DFT results

r2SCAN meta-GGA gives RbLaS2 [R-3m] (ε_[0001] = -0.8%, uniaxial) a directional harmonic mean hole mass ⟨1/mh*⟩⁻¹ of 0.736 m₀.
DFT (PBEsol) gives SrSc2TiO6 [Imm2] a directional harmonic mean hole mass ⟨1/mh*⟩⁻¹ of 1.615 m₀, a G_VRH of 51.16 GPa, a Young's modulus E in the Hill approximation of 135.9 GPa, an isotropic Poisson ratio (VRH) of 0.328 and a longitudinal acoustic velocity (polycrystalline average) of 6.774 km/s.
DFT (PBEsol) gives GeSi5N8 [I-4] (remark: doubtful) a directional harmonic mean hole mass ⟨1/mh*⟩⁻¹ of 1.379 m₀.
DFT-LDA gives Sr3Si2P4 [C2/c] (on the lattice of Sr3Si2As4) a directional harmonic mean hole mass ⟨1/mh*⟩⁻¹ of 1.406 m₀.
DFT (PBEsol) predicts that SnAl2HfO6 [R3] has a directional harmonic mean hole mass ⟨1/mh*⟩⁻¹ of 1.246 m₀.
WC predicts that BaSrPb2O6 [Imm2] ([100], [010] shear strain component = +4.5%) has a directional harmonic mean hole mass ⟨1/mh*⟩⁻¹ of 2.057 m₀, a strain energy Es of 2.743 meV/atom and a shear stress component of 1.291 GPa.
DFT (PBEsol) predicts that Al8P4Sb3As [R3m] ((0001) plane strained biaxially by -1.5%) has a directional harmonic mean hole mass ⟨1/mh*⟩⁻¹ of 0.233 m₀, a strain energy Es of 5.143 meV/atom and an average in-plane stress (tensile positive) of -2.312 GPa.
LDA (VWN) predicts that LaScO3 [P3m1] has a directional harmonic mean hole mass ⟨1/mh*⟩⁻¹ of 1.996 m₀.
rSCAN predicts that B2NP [P-6m2] (at 3 gigapascals) has a directional harmonic mean hole mass ⟨1/mh*⟩⁻¹ of 0.114 m₀.
DFT-LDA predicts that SnSi11 [R3] (remark: doubtful: the gap is so narrow that the bands may be inverted) has a directional harmonic mean hole mass ⟨1/mh*⟩⁻¹ of 0.248 m₀.
DFT (PBEsol) predicts that KAg2PS4 [I-42m] has a directional harmonic mean hole mass ⟨1/mh*⟩⁻¹ of 0.558 m₀.
r2SCAN meta-GGA gives CdZnSi4O10 [Amm2] (remark: doubtful) a directional harmonic mean hole mass ⟨1/mh*⟩⁻¹ of 5.287 m₀.
DFT (PBE) predicts that dolomite-type MgB2SnO6 (remark: doubtful) has a directional harmonic mean hole mass ⟨1/mh*⟩⁻¹ of 2.406 m₀.
DFT-LDA predicts that InGa3P3As [Cm] ((001) plane strained biaxially by -3%) has a directional harmonic mean hole mass ⟨1/mh*⟩⁻¹ of 0.146 m₀.
DFT-LDA gives Mo2Se3Te [P3m1] a directional harmonic mean hole mass ⟨1/mh*⟩⁻¹ of 1.136 m₀.
DFT (PBEsol) gives Mg3Zn5O8 [P3m1] (ε_[1-100] = +3%, uniaxial) a directional harmonic mean hole mass ⟨1/mh*⟩⁻¹ of 0.763 m₀, a strain energy Es of 4.067 meV/atom and a uniaxial normal stress (compression negative) of 3.719 GPa.
r2SCAN meta-GGA predicts that CuGaSiO4 [Cc] (remark: doubtful) has a directional harmonic mean hole mass ⟨1/mh*⟩⁻¹ of 5.319 m₀.
DFT (PBEsol) gives W2MoO9 [Cmmm] ([001], [100] shear strain component = +2.25%) (remark: doubtful: the gap is so narrow that the bands may be inverted) a directional harmonic mean hole mass ⟨1/mh*⟩⁻¹ of 1.862 m₀.
PBEsol+D3(BJ) gives ZnInAlO4 [Imma] (ε_[010] = -3%, uniaxial) (remark: doubtful) a directional harmonic mean hole mass ⟨1/mh*⟩⁻¹ of 1.820 m₀.
DFT (PBE) gives InGa3P4 [R3m] ((11-20) plane strained biaxially by +0.8%) a directional harmonic mean hole mass ⟨1/mh*⟩⁻¹ of 0.222 m₀.
GLLB-SC gives beta-quartz SiO2 (ε_[1-100] = +1.5%, uniaxial) (remark: doubtful) a directional harmonic mean hole mass ⟨1/mh*⟩⁻¹ of 3.036 m₀.
r2SCAN meta-GGA gives CuPt-ordered GaAlAs2 a directional harmonic mean hole mass ⟨1/mh*⟩⁻¹ of 0.180 m₀, a G_VRH of 45.90 GPa, a Young's modulus E in the Hill approximation of 114.2 GPa, an isotropic Poisson ratio (VRH) of 0.244 and an empirical Vickers hardness estimate of 6.930 GPa.
DFT (PBE) predicts that Li7TaO6 [R3] has a directional harmonic mean hole mass ⟨1/mh*⟩⁻¹ of 1.152 m₀.
DFT (PBE) predicts that ScIn2AlO6 [R3] (remark: doubtful) has a directional harmonic mean hole mass ⟨1/mh*⟩⁻¹ of 1.635 m₀.
DFT-LDA predicts that Pb2ZrTiO6 [P4/mmm] (at 7.5 GPa) has a directional harmonic mean hole mass ⟨1/mh*⟩⁻¹ of 0.400 m₀.
r2SCAN meta-GGA predicts that Mg5Se4Te [I-4m2] has a directional harmonic mean hole mass ⟨1/mh*⟩⁻¹ of 0.748 m₀.
DFT (PBEsol) gives InZnSiN3 [Cc] ((001) plane strained biaxially by -1.2%) a directional harmonic mean hole mass ⟨1/mh*⟩⁻¹ of 0.800 m₀, a strain energy Es of 4.064 meV/atom and an average in-plane stress (tensile positive) of -4.527 GPa.
DFT (PBE) gives Sn3GeO8 [Cmmm] (ε_[010] = +1%, uniaxial) a directional harmonic mean hole mass ⟨1/mh*⟩⁻¹ of 1.570 m₀.
WC gives LuYAl2O6 [P4/mmm] (at 4 gigapascals) a directional harmonic mean hole mass ⟨1/mh*⟩⁻¹ of 0.727 m₀.
r²SCAN+D3(BJ) gives W2SSe3 [C2/m] (+4.5% shear strain between [010] and [100]) a directional harmonic mean hole mass ⟨1/mh*⟩⁻¹ of 0.797 m₀, a strain energy Es of 2.304 meV/atom and a shear stress component of 0.767 GPa.
DFT (PBEsol) predicts that LaYHf2O7 [Imma] (-1% biaxial strain in the (100) plane) has a directional harmonic mean hole mass ⟨1/mh*⟩⁻¹ of 0.749 m₀, a strain energy Es of 3.051 meV/atom and an average in-plane stress (tensile positive) of -3.511 GPa.
rev-vdW-DF2 gives GeSi3O8 [C2] a directional harmonic mean hole mass ⟨1/mh*⟩⁻¹ of 2.265 m₀.